First-principles data

Cs2CuInCl6 (P6_3mc) / r2SCAN+rVV10 / density ρ: 4.06 g/cm3 / energy relative to competing phases: 14 meV per atom / cohesive energy per atom: 3.34 eV/atom
R8 silicon / r²SCAN / density ρ: 2.57 g/cm3 / energy relative to competing phases: 196 meV per atom / cohesive energy per atom: 4.47 eV/atom [experiment: Si (cubic, Fd-3m): density = 2.33 g/cm³ (298 K); Si (diamond, Fd-3m): cohesive energy = 4.64 eV per atom (0 K)]
LaRh3 (R-3m) / GGA-PBE / density ρ: 10.09 g/cm3 / energy relative to competing phases: 2 meV per atom / cohesive energy per atom: 5.86 eV/atom / DOS at EF: 1.10 per eV per atom
Co2O3 (C2/m) / r2SCAN+U / density ρ: 5.66 g/cm3 [experiment: Co2O3 (phase not stated): density = 5.2 g/cm³]
zinc indium telluride (I-4) / rev-vdW-DF2 / density ρ: 5.66 g/cm3 / energy relative to competing phases: -25 meV per atom [experiment: density = 5.83 g/cm³ (defect chalcopyrite)]
V2Mo2O11 (P-1) / r2SCAN+rVV10 / density ρ: 3.94 g/cm3 / energy relative to competing phases: 27 meV per atom / cohesive energy per atom: 5.80 eV/atom
Ac2MnMoO6 (P2_1/c) / r²SCAN / density ρ: 8.50 g/cm3 / energy relative to competing phases: 46 meV per atom / cohesive energy per atom: 6.19 eV/atom
Y2Fe3Ir (P6_3/mmc) / GGA-PBE / density ρ: 9.04 g/cm3 / energy relative to competing phases: 54 meV per atom / cohesive energy per atom: 5.38 eV/atom / DOS at EF: 0.77 per eV per atom
U2MnC3 (Immm) / r²SCAN / density ρ: 11.80 g/cm3 / energy relative to competing phases: -12 meV per atom / cohesive energy per atom: 6.42 eV/atom / DOS at EF: 0.57 per eV per atom
PbHfF6 (Cmme) / r²SCAN / density ρ: 7.42 g/cm3 / energy relative to competing phases: -20 meV per atom / cohesive energy per atom: 5.35 eV/atom
Pb2WO5 (C2/m) / r²SCAN / density ρ: 7.98 g/cm3 / energy relative to competing phases: 3 meV per atom / cohesive energy per atom: 5.35 eV/atom
Mo4CuAs4 (I4/m) / r²SCAN / density ρ: 8.34 g/cm3 / energy relative to competing phases: 93 meV per atom / cohesive energy per atom: 4.39 eV/atom / DOS at EF: 0.63 per eV per atom
Ni2Co3O8 (R-3m) / r2SCAN+U / density ρ: 5.19 g/cm3
Fe7Co4Si5 (Amm2) / GGA-PBE / density ρ: 7.29 g/cm3 / energy relative to competing phases: 23 meV per atom / cohesive energy per atom: 5.22 eV/atom / DOS at EF: 0.35 per eV per atom
ReC (Fm-3m), no spin / r²SCAN / density ρ: 16.20 g/cm3 / cohesive energy per atom: 6.64 eV/atom / DOS at EF: 0.98 per eV per atom
MgMnO3 (R-3) / r2SCAN+U / density ρ: 4.37 g/cm3 / energy relative to competing phases: -5 meV per atom
Na2ZrI6 (Fd-3m) / GGA-PBE / density ρ: 2.06 g/cm3 / energy relative to competing phases: 27 meV per atom / cohesive energy per atom: 2.87 eV/atom
Ba2CdSb2 (Cmc2_1) / GGA-PBE / density ρ: 5.39 g/cm3 / energy relative to competing phases: -26 meV per atom / cohesive energy per atom: 2.88 eV/atom
LaAcAg2As4 (Cmm2) / r2SCAN+rVV10 / density ρ: 7.79 g/cm3 / energy relative to competing phases: -1 meV per atom / cohesive energy per atom: 4.29 eV/atom / DOS at EF: 0.15 per eV per atom
Mn3Rh (Immm) / r²SCAN / density ρ: 7.93 g/cm3 / energy relative to competing phases: 17 meV per atom / cohesive energy per atom: 4.10 eV/atom / DOS at EF: 0.54 per eV per atom
LiNd2HO3 (Immm) / r²SCAN / density ρ: 7.03 g/cm3 / energy relative to competing phases: -14 meV per atom
half-Heusler LiInGe / r²SCAN / density ρ: 5.12 g/cm3 / energy relative to competing phases: -90 meV per atom / cohesive energy per atom: 2.95 eV/atom / DOS at EF: 0.00 per eV per atom
Rh2HfGa (Fm-3m) / r²SCAN / density ρ: 12.30 g/cm3 / cohesive energy per atom: 5.96 eV/atom / DOS at EF: 0.69 per eV per atom
titanium oxydifluoride (Amm2) / r2SCAN+U / density ρ: 2.79 g/cm3 / energy relative to competing phases: 23 meV per atom [experiment: TiOF2 (cubic, Pm-3m): density = 3.09 g/cm³ (X-ray diffraction)]